Calculated properties

r2SCAN+rVV10 predicts that EtOH adsorbed on GaN(0001), with three F for every four top Ga atoms (coverage 0.95 per nm², intact) (remark: the slab has an unscreened polarization field; a bond of the surface opens) has a shortest O(adsorbate)-Ga(surface) bond length of 1.91 Å, a d_min(H···F) for O-H···F hydrogen bonds donated by the adsorbate of 1.62 Å, a largest change in C-O bond length on adsorption of 0.053 Å, a largest change in O-H bond length on adsorption of 0.034 Å and a largest change in C-H bond length on adsorption of -0.014 Å.

ωB97M-V without VV10//ωB97X-D3(BJ) predicts that gaseous SeMe(OSiMe3) (name: methyl(trimethylsiloxo)selenium) has a permanent dipole moment (PDM) of 1.46 D.

hybrid DFT (HSE06) gives Sc on Hf's site next to Ta on Hf's site in HfO2 [Pca21] (charge +1, spin 1/2, about C1 symmetry, nucleus: O with 3 Hf at 2.01 to 2.23 Å, 2.57 Å from the atom with the most spin) (remark: the electron may be partly the host's own) a Fermi contact hyperfine coupling a_iso of ¹⁷O of -13.8 MHz, a ¹⁷O anisotropic HFCC A_aniso (A∥ = A_iso + 2A_aniso) of -14.5 MHz, a ¹⁷O quadrupolar coupling constant C_Q of 2.04 MHz, an asymmetry parameter η of 0.68, a Voronoi atomic spin population ρ of 0.083 electrons and a net s-electron spin within the atom's projector augmented-wave sphere of 0.002 electrons.

LAK on r2SCAN geometries gives an O atom (bonded to 3 In and 1 Ga; 3.38 Å from the defect) at interstitial H (charge -1; as a hydroxyl; nearest metals In at 2.1 Å, In at 2.4 Å, In at 2.4 Å, In at 2.7 Å and In at 2.8 Å) in indium gallium oxide (amorphous, 2 In per 1 Ga) (remark: such values missed their lab check; a learned potential made the glass; the structure isn't a minimum in HSE06; it may ionize in a larger cell; metals trap two of the electrons, and in HSE06 such forms are almost never as stable as charge +1) a C_Q(¹⁷O) of 2.59 MHz.

rev-vdW-DF2 + harmonic transition-state theory gives out-diffusion of hydrogen at the stepped (211) surface of rhodium (most weakly bound H of a 15.5 atoms/nm² adlayer (11 per cell), others left on the surface, from its most stable site ≤2.15 Å deep to the most stable surface site, no tunneling) (remark: not checked against measurements) a log₁₀ rate constant (s⁻¹) at 200 °C of 10.5, a log₁₀ rate constant (s⁻¹) at 300 °C of 10.9 and a log₁₀ rate constant (s⁻¹) at 400 °C of 11.2.

r2SCAN+rVV10 predicts that the reaction TiCl3* → TiCl2* + Cl* (further dissociation; following TiCl4 → TiCl3* + Cl*; the grafted Ti is bonded to one N of the surface) on TiN(100) surface, no adsorbates or surface termination groups (lateral cell area of 1.16 nm²) has a Bader charge of reacting Cl (TS) of -0.70 e.

hybrid DFT (HSE06) predicts that Mo on Ge's site in diamond-cubic Ge [Fd-3m] (in its lowest form at each charge) (remark: the spin is unsure; a charge isn't stable at this strain) has a change in defect formation energy at +1.5% volumetric strain under hydrostatic deformation, charge state -1, Fermi level at the VBM of -27 meV, a formation energy shift for q = -1 at E_F = E_V under +2% in-plane biaxial strain on (001), energetically preferred orientation of -263 meV, a strain-induced shift in formation energy for the lowest-energy defect orientation, uniaxial stress along [110], -1% strain, q = -1, E_F = E_VBM of -67 meV and a strain-induced shift in formation energy for the lowest-energy defect orientation, uniaxial stress along [110], +1% strain, q = -1, E_F = E_VBM of -62 meV.

ωB97M-V//PBE0-D3(BJ) predicts that the gas-phase reaction Sc(Me-amd)3 + H2O → Sc(OH)(Me-amd)2 + HMe-amd (Me-amd: N,N'-dimethylacetamidinato) (remark: not checked against measurements) has a reaction Gibbs free energy at 298 K and 1 bar of -3 kJ mol⁻¹, a reaction Gibbs free energy at 500 K and 1 bar of -18 kJ mol⁻¹ and a reaction Gibbs free energy at 700 K and 1 bar of -33 kJ mol⁻¹.

optB88-vdW on rev-vdW-DF2 geometries gives an ordered monolayer of the thiol C4H10S (R-SH → RS* + ½ H2, R = butyl) on bare (0001)-oriented titanium surface (3.85 × 10¹⁴ molecules/cm², 2 per cell) (remark: not checked against measurements; r2SCAN+rVV10's magnetism here may be an artefact; without spin, though the layer may be magnetic) an energy change per molecule on reaction of the gas with the uncoated surface (negative if energy is released) of -3.27 eV.

optB86b-vdW on r2SCAN geometries gives a Hf atom occupying a Si lattice site in WSi2 [I4/mmm] (rich limits from the elemental reference phases or the onset of spontaneous vacancy formation, neglecting secondary compound phases) (remark: not checked against measurements; may not be converged with the cell's size) a solution energy of Hf under W-rich conditions, relative to bulk Hf of 1.36 eV and a solution energy of Hf under Si-rich conditions, relative to bulk Hf of 1.82 eV.

HSE06 on r2SCAN+rVV10 geometries predicts that Cd-doped wurtzite ZnO with Cd on 8.33% of cation sites ((0001) film, +2% biaxial strain, one Zn44Cd4O48 SQS, lowest-barrier unconstrained switching path found, 48 f.u.) has a computed energy gap (at the transition state) of 2.4 eV.

hybrid DFT (HSE06) gives a pair made of a Si atom occupying a B lattice site and a C atom occupying a N lattice site in zinc-blende BN (charge +1, spin 1/2, about C3v symmetry, nucleus: Si with 3 N at 1.69 Å and 1 C at 1.74 Å, part of the defect, 1.74 Å from the atom with the most spin) (remark: probably depends on the cell's size; the isotropic part lacks core polarization) a ²⁹Si isotropic hf coupling (A_xx + A_yy + A_zz)/3 of -70.4 MHz and a ²⁹Si anisotropic HFCC A_aniso (A∥ = A_iso + 2A_aniso) of -18.2 MHz.

DFT (r2SCAN) gives interstitial H close to the interface of Al2O3 on the As-terminated (001) surface of GaAs (2.4 Å into the GaAs from interface 2, the lower As-terminated (001) face of GaAs against Al2O3, bonded to 1 As at charge +1, bonded to 1 Ga at charge -1) (remark: one site in one model; shallow levels aren't counted; its depth differs with its charge) an equilibrium charge state with E_F = E_VBM of GaAs of 1 e and a thermodynamically stable charge state at E_F = E_CBM in GaAs of -1 e.

ωB97X-D3(BJ) gives gaseous InMe2(iPr-amd)⁻ (doublet, rearranged, anion of: (N,N'-diisopropylacetamidinato)dimethylindium) (remark: the ion is at best metastable) a shortest In–C distance of 2.216 Å and a shortest In–N distance of 2.229 Å.

r2SCAN on rescaled PBEsol geometries gives a freestanding 1.84-nm-thick (11-20)-oriented thin film of Co [P63/mmc] (15-layer slab at 300 K, current in the [0001] direction) (remark: not checked against measurements; a lower magnetic state may have been missed) a ballistic-limit G/W of 24.8 G₀/nm, a ballistic conductance per unit cross-sectional area of 1.03 ×10¹⁵ S/m², a ballistic conductance per area normalized to the bulk value of 0.757, a conductivity ratio σ/σ_bulk assuming equal, constant relaxation times of 0.774 and a percentage of ballistic conductance carried by majority-spin electrons of 45 %.

HSE06+D3(BJ) gives interstitial H near the interface of amorphous Al2O3 on monolayer MoS2 (0.4 Å into the monolayer MoS2 from interface 2, bonded to 1 S at charge +1, bonded to 1 S at charge -1) (remark: one site in one model; this method missed its lab check) a trap level E_t(+1/0) measured from E_V of the MoS2 monolayer of 1.61 eV, an E_C − ε(+1/0) for monolayer MoS2 of 0.51 eV, a (+1/0) charge transition level above the VBM of amorphous Al2O3 of 2.74 eV, a separation between the amorphous Al2O3 conduction-band edge and the +1/0 trap level, E_C − E_t of 2.69 eV, a trap level E_t(0/-1) measured from E_V of the MoS2 monolayer of 1.80 eV and an E_C − ε(0/-1) for monolayer MoS2 of 0.32 eV.